Calculated properties

## gaseous MgPhCl⁻, doublet, anion of: chloro(phenyl)magnesium
ωB97X-D3(BJ) results
Hirshfeld charge q(Mg): 0.06 e
Hirshfeld charge of the Ph ligand: -0.56 e
Hirshfeld charge q(Cl): -0.50 e
Hirshfeld spin on Mg: 0.84
Hirshfeld spin density on the phenyl group: 0.11
Hirshfeld spin on Cl: 0.05